Within HSE06 on r²SCAN geometries, an O atom (bonded to 1 In and 3 Zn; 3.90 Å from the defect) at an O vacancy (charge 0; the missing O was bonded to 1 Ga and 3 Zn; nearest metals Zn at 1.7 Å, Ga at 1.8 Å, Zn at 2.2 Å, Zn at 3.3 Å and Zn at 3.5 Å) in reduced-density amorphous InGaZnO<sub>4</sub> (ρ = 5.53 g cm⁻³) (remark: such values missed their lab check; a learned potential made the glass; the sign means little, as η is near 1) is found to have a nuclear quadrupole coupling constant C_Q of ¹⁷O of -3.65 MHz. The reaction [C2F3O2]* + MoO2Cl2 → Cl* + [C2F3O2]MoO2Cl at a full inhibitor layer of CF3COOH (bound by CF3COOH + OH* → C2O2F3* + H2O; 3.4 per nm²), less one molecule per cell, on a-SiO<sub>2</sub> (4.1 OH/nm²) (1.45 nm² supercell) was studied in optB88-vdW//r²SCAN+rVV10 (remark: not checked against measurements; one patch of a glass that a learned potential made; the slab has a lower form), where its ΔE, separated reactants → adsorbed products equals -0.05 eV and its reaction energy from the separated reactants to the separated products equals 0.62 eV.